With DFT (PBEsol), we obtain for SnMo6Se8 in #148 an average volume per atom of 20.3 Å^3/atom.
Calculations on Co2AlO4 in Imma with r2SCAN meta-GGA yield an average volume per atom of 9.4 Å^3/atom.